Computed values

Calculations on gaseous Ti(OMe)4(C2H4) with PBE0-D3(BJ) yield a shortest Ti-O distance (centre to ligand) of 1.789 Å, a longest Ti-O distance (centre to ligand) of 1.800 Å, a shortest Ti-C distance (centre to ligand) of 3.994 Å, a longest Ti-C distance (centre to ligand) of 4.063 Å, an intrinsic atomic orbital charge on the central Ti of 1.50 e and a Bader charge on the central Ti of 2.32 e.